With SevenNet-l3i5 (machine-learned potential), we obtain for orthorhombic ZnPbHgSnS4 (Pmm2, #25) a formation energy of -0.3 eV per atom.
With PET-OMat-S (machine-learned potential), we obtain for LiCdSeI (R3m) a formation energy of -0.9 eV per atom.
With r²SCAN+rVV10, we obtain for CaRuO4 (I41/a) a formation energy of -1.8 eV per atom.
Calculations on tetragonal Hf3Ni2Cu intermetallic (P4/mmm, #123) with MS-PBEl yield a formation energy of -0.3 eV per atom.
Calculations on rhombohedral ordered In0.6Ga0.2Al0.2P (R3m, #160) with DFT-r2SCAN yield a formation energy of -0.4 eV per atom.
Calculations on trigonal MoSi5C6 (P3m1, #156) with DFT (LDA) yield a formation energy of -0.1 eV per atom.
With PET-OMat-S (machine-learned potential), we obtain for tetragonal Tl2HSI (P4mm, #99) a formation energy of -0.5 eV per atom.
Calculations on ZrTi2AlIn2 (I4/mmm) with r²SCAN+SOC yield a formation energy of -0.4 eV per atom.
With DFT-PBEsol, we obtain for tetragonal Ca3STe2 (I4/mmm, #139) a formation energy of -1.8 eV per atom.
Calculations on orthorhombic indium gallium antimonide InGa2Sb3 (C222, #21) with DFT-HSE06 (remark: doubtful: it includes the strain energy of another functional's geometry) yield a formation energy of -0.2 eV per atom.
Calculations on rhombohedral LuHBr (R-3m, #166) with HSE06+D3(BJ) yield a formation energy of -1.5 eV per atom.
Calculations on TiSi2O6 (P-31m) with DFT-PBEsol yield a formation energy of -2.9 eV per atom.
With optB86b-vdW, we obtain for rhombohedral magnesium lead zinc sulfide MgPb2Zn2S5 (R3m, #160) (remark: doubtful: it includes the strain energy of another functional's geometry) a formation energy of -0.8 eV per atom.
With DFT-r2SCAN, we obtain for PdInO2 (P63/mmc) a formation energy of -1.2 eV per atom.
Calculations on ScInAuAl (Pmmm) with DFT-HSE06 yield a formation energy of -0.5 eV per atom.
With DFT-PBEsol, we obtain for monoclinic ordered NaAgBr1.5I0.5 (C2, #5) a formation energy of -0.9 eV per atom.